Calculations on cadmium diffusion by exchange with a vacancy in iridium monosilicide (Pnma, no. 62) (Si-site species + V_Si pair, cell setting with b < a < c) with optB86b-vdW on r²SCAN geometries (remark: not checked against measurements; an upper bound; activation energies built on it missed their lab check) yield an Em along [010] of 1.39 eV, an upper bound on the migration barrier within the (001) plane of 2.04 eV, an upper limit on the migration energy for diffusion in all three dimensions of 2.25 eV and a peak energy of the highest impurity–vacancy exchange step, measured from the most strongly bound impurity–vacancy pair of 0.40 eV.
With PBEsol on r²SCAN geometries, we obtain for Zr migration by the vacancy mechanism in Pd2Si (P-62m) (on Pd's site, paired with a vacancy of Pd) (remark: not checked against measurements; activation energies built on it missed their lab check) an in-plane migration barrier, (001) plane of 1.55 eV, an upper limit on the migration energy for diffusion in all three dimensions of 2.18 eV and a peak energy of the highest impurity–vacancy exchange step, measured from the most strongly bound impurity–vacancy pair of 1.55 eV.
Calculations on Sb migration by the vacancy mechanism in NbC (Fm-3m) (on C's site, paired with a vacancy of C) with DFT-r2SCAN (remark: not checked against measurements; activation energies built on it missed their lab check) yield a migration barrier in all three dimensions of 3.19 eV and a peak energy of the highest impurity–vacancy exchange step, measured from the most strongly bound impurity–vacancy pair of 2.87 eV.
With PBEsol on r²SCAN geometries, we obtain for palladium interstitial migration in titanium disilicide (Cmcm, no. 63) (setting with a shortest and b longest) (remark: not checked against measurements) an in-plane migration barrier, (010) plane of 2.55 eV, an upper limit on the migration energy for diffusion in all three dimensions of 3.43 eV and a solution energy at the highest saddle point, relative to bulk Pd of 4.20 eV.
With PBEsol on r²SCAN geometries, we obtain for Be migration by the vacancy mechanism in Ti2CN (I41/amd) (an ordered alloy, on Ti's site, paired with a vacancy of Ti) (remark: not checked against measurements; activation energies built on it missed their lab check) a migration barrier in all three dimensions of 3.57 eV and a peak energy of the highest impurity–vacancy exchange step, measured from the most strongly bound impurity–vacancy pair of 3.57 eV.
Calculations on zinc diffusion by exchange with a vacancy in IrAl (Pm-3m, no. 221) (substitutional on the Al site, paired with V_Al) with optB86b-vdW on r²SCAN geometries (remark: not checked against measurements; an upper bound; activation energies built on it missed their lab check) yield a migration barrier in all three dimensions of 2.18 eV and a peak energy of the highest impurity–vacancy exchange step, measured from the most strongly bound impurity–vacancy pair of 1.84 eV.
Calculations on diffusion of the interstitial N along the Σ3 (112)[1-10] symmetric tilt grain boundary in L12 Al3Sc with DFT-PBEsol (remark: not checked against measurements) yield an Em along [1-10] of 1.23 eV, an Em along [11-1] of 1.72 eV, a lowest-direction migration energy relative to bulk of 0.13 eV and a migration barrier in the easiest direction minus the bulk's, plus the segregation energy of -0.75 eV.
With DFT-r2SCAN, we obtain for chromium interstitial migration in molybdenum monophosphide (P-6m2, no. 187) (remark: not checked against measurements) an Em along [001] of 1.02 eV, a migration barrier in all three dimensions of 1.82 eV and a solution energy at the highest saddle point, relative to bulk Cr of 6.04 eV.
With DFT-r2SCAN, we obtain for rhenium interstitial migration in titanium diboride (P6/mmm, no. 191) (remark: not checked against measurements) an in-plane migration barrier, (001) plane of 0.73 eV, a migration barrier in all three dimensions of 1.58 eV, a relative energy of the true interstitial configuration, referenced to the most stable configuration with the atom on a host site of 0.19 eV and a migration barrier for purely interstitial diffusion, without occupying a host lattice site of 0.54 eV.
Calculations on diffusion of the pair of substitutional Al and a vacancy on Ti sites along the Σ3 (111)[1-10] symmetric tilt grain boundary in rock-salt TiN with DFT-r2SCAN (remark: not checked against measurements) yield an Em along [1-10] of 3.93 eV, an Em along [11-2] of 3.93 eV, a lowest-direction migration energy relative to bulk of 0.12 eV and a migration barrier in the easiest direction minus the bulk's, plus the segregation energy of 0.19 eV.
With RPBE on r²SCAN geometries, we obtain for iridium diffusion by exchange with a vacancy in zirconium(III) nitride (Fm-3m, no. 225) (substitutional on the Zr site, paired with V_Zr) (remark: not checked against measurements; activation energies built on it missed their lab check) a migration barrier in all three dimensions of 2.40 eV and a peak energy of the highest impurity–vacancy exchange step, measured from the most strongly bound impurity–vacancy pair of 2.40 eV.
With PBEsol on r²SCAN geometries, we obtain for titanium interstitial migration in zirconium disilicide (Cmcm, no. 63) (unit cell chosen so that c < a < b) (remark: not checked against measurements) an Em along [100] of 1.75 eV, an in-plane migration barrier, (010) plane of 1.86 eV, an upper limit on the migration energy for diffusion in all three dimensions of 4.38 eV and a solution energy at the highest saddle point, relative to bulk Ti of 3.54 eV.
Calculations on diffusion of aluminum-site calcium via aluminum vacancies in θ-aluminum(III) oxide (path: the lowest for long-range travel along one line, charge -4) with DFT-r2SCAN (remark: depends on the cell's size; not checked against measurements) yield a diffusion energy barrier of 3.01 eV.
Calculations on Ir migration by the interstitial mechanism in Ti2N (P42/mnm) with PBEsol on r²SCAN geometries (remark: not checked against measurements; a lower, disordered structure isn't counted) yield an Em along [001] of 0.42 eV, a migration barrier in all three dimensions of 2.23 eV and a solution energy at the highest saddle point, relative to bulk Ir of 4.57 eV.
Calculations on rhodium diffusion by exchange with a vacancy in tungsten silicide (I4/mmm, no. 139) (substitutional on the W site, paired with V_W) with DFT-r2SCAN (remark: not checked against measurements; an upper bound; activation energies built on it missed their lab check) yield an in-plane migration barrier, (001) plane of 6.82 eV, an upper limit on the migration energy for diffusion in all three dimensions of 7.84 eV and a peak energy of the highest impurity–vacancy exchange step, measured from the most strongly bound impurity–vacancy pair of 5.45 eV.
Calculations on Sb migration by the vacancy mechanism in OsAl (Pm-3m) (on Os's site, paired with a vacancy of Os) with optB86b-vdW on r²SCAN geometries (remark: not checked against measurements; an upper bound; activation energies built on it missed their lab check) yield a migration barrier in all three dimensions of 3.03 eV and a peak energy of the highest impurity–vacancy exchange step, measured from the most strongly bound impurity–vacancy pair of 1.32 eV.
With DFT-r2SCAN, we obtain for manganese interstitial migration in trinickel silicide (Pm-3m, no. 221) (remark: not checked against measurements) an in-plane migration barrier, (100) plane of 1.17 eV, a migration barrier in all three dimensions of 1.42 eV, a solution energy at the highest saddle point, relative to bulk Mn of 4.76 eV, a relative energy of the true interstitial configuration, referenced to the most stable configuration with the atom on a host site of 1.04 eV and a migration barrier for purely interstitial diffusion, without occupying a host lattice site of 0.77 eV.
With optB86b-vdW on r²SCAN geometries, we obtain for Ti migration by the interstitial mechanism in IrO2 (P42/mnm) (remark: not checked against measurements; a structure wasn't relaxed in its final electronic state) an Em along [001] of 0.11 eV, a migration barrier in all three dimensions of 1.45 eV and a solution energy at the highest saddle point, relative to bulk Ti of -1.61 eV.
With PBEsol on r²SCAN geometries, we obtain for indium diffusion by exchange with a vacancy in molybdenum mononitride (Pnma, no. 62) (on the Mo site, paired with a V_Mo, axes b < c < a) (remark: not checked against measurements; the perfect host can distort, which makes this less sure; a structure wasn't relaxed in its final electronic state; activation energies built on it missed their lab check) an Em along [010] of 3.53 eV, an upper bound on the migration barrier within the (100) plane of 3.70 eV, an upper limit on the migration energy for diffusion in all three dimensions of 3.84 eV and a peak energy of the highest impurity–vacancy exchange step, measured from the most strongly bound impurity–vacancy pair of 0.62 eV.
With PBEsol on r²SCAN geometries, we obtain for silicon interstitial migration in tantalum diboride (P6/mmm, no. 191) (remark: not checked against measurements; a lower path may be missing) an in-plane migration barrier, (001) plane of 3.53 eV, an upper limit on the migration energy for diffusion in all three dimensions of 3.63 eV, a solution energy at the highest saddle point, relative to bulk Si of 11.48 eV and a migration barrier for purely interstitial diffusion, without occupying a host lattice site of 0.46 eV.
With DFT-r2SCAN, we obtain for gallium diffusion by exchange with a vacancy in ruthenium monosilicide (Pm-3m, no. 221) (substitutional on the Si site, paired with V_Si) (remark: not checked against measurements; activation energies built on it missed their lab check) a migration barrier in all three dimensions of 1.86 eV and a peak energy of the highest impurity–vacancy exchange step, measured from the most strongly bound impurity–vacancy pair of 1.86 eV.
Calculations on chromium interstitial migration in hafnium(IV) carbide (Fm-3m, no. 225) with PBEsol on r²SCAN geometries (remark: not checked against measurements) yield a migration barrier in all three dimensions of 1.27 eV and a solution energy at the highest saddle point, relative to bulk Cr of 8.29 eV.
Calculations on diffusion of the interstitial Cu along the Σ13 (31-40) twin boundary in WC-type TaN with RPBE (remark: not checked against measurements) yield an Em along [0001] of 2.15 eV and an Em along [5-720] of 7.36 eV.
With PBEsol on r²SCAN geometries, we obtain for rhenium diffusion by exchange with a vacancy in Ta2AlC (P63/mmc, no. 194) (substitutional on the Al site, paired with V_Al) (remark: not checked against measurements; activation energies built on it missed their lab check) an in-plane migration barrier, (001) plane of 1.38 eV and a peak energy of the highest impurity–vacancy exchange step, measured from the most strongly bound impurity–vacancy pair of 1.38 eV.
With DFT-r2SCAN, we obtain for Pt migration by the interstitial mechanism in RhSi (Pnma) (axes b < a < c) (remark: not checked against measurements) an Em along [010] of 0.93 eV, a migration barrier in all three dimensions of 2.25 eV, a solution energy at the highest saddle point, relative to bulk Pt of 3.62 eV, a relative energy of the true interstitial configuration, referenced to the most stable configuration with the atom on a host site of 0.35 eV and a migration barrier for purely interstitial diffusion, without occupying a host lattice site of 1.41 eV.
With DFT-r2SCAN, we obtain for hafnium interstitial migration in α-beryllium monoxide (path: the lowest for long-range travel within one plane, charge +4) (remark: not checked against measurements) a diffusion energy barrier of 2.13 eV.
Calculations on lithium interstitial migration in wolfram (Pm-3n, no. 223) with RPBE on r²SCAN geometries (remark: not checked against measurements; activation energies built on it missed their lab check) yield a migration barrier in all three dimensions of 0.26 eV.
With DFT-PBEsol, we obtain for the homoepitaxial Ir adatom on fcc Ir(210) (in a larger supercell of 180 lattice sites, no surface reconstruction) (remark: the same calculation in r2SCAN missed its lab check; this ideal face wouldn't be stable in equilibrium) a migration barrier parallel to [001] of 1.62 eV and a diffusion barrier Em perpendicular to [001] of 1.86 eV.
With PBEsol on r²SCAN geometries, we obtain for zinc diffusion by exchange with a vacancy in molybdenum monocarbide (P-6m2, no. 187) (substitutional on the C site, paired with V_C) (remark: not checked against measurements; activation energies built on it missed their lab check) an in-plane migration barrier, (001) plane of 2.01 eV, an upper limit on the migration energy for diffusion in all three dimensions of 5.07 eV and a peak energy of the highest impurity–vacancy exchange step, measured from the most strongly bound impurity–vacancy pair of 1.02 eV.
With PBEsol on r²SCAN geometries, we obtain for osmium interstitial migration in ditantalum carbide (P-3m1, no. 164) (remark: not checked against measurements; a lower, disordered structure isn't counted) an in-plane migration barrier, (001) plane of 2.64 eV, a migration barrier in all three dimensions of 3.06 eV and a solution energy at the highest saddle point, relative to bulk Os of 9.63 eV.
Calculations on chromium interstitial migration in dinickel silicide (Pnma, no. 62) (lattice parameters b < a < c) with RPBE on r²SCAN geometries (remark: not checked against measurements) yield an Em along [010] of 1.11 eV, a migration barrier in all three dimensions of 1.28 eV and a solution energy at the highest saddle point, relative to bulk Cr of 4.52 eV.
Calculations on carbon interstitial migration in sinoite (disilicon dinitride oxide) (path: the lowest for long-range travel, charge 0) with DFT-HSE06 (remark: a doubtful electronic state; not checked against measurements) yield a diffusion energy barrier of 3.61 eV.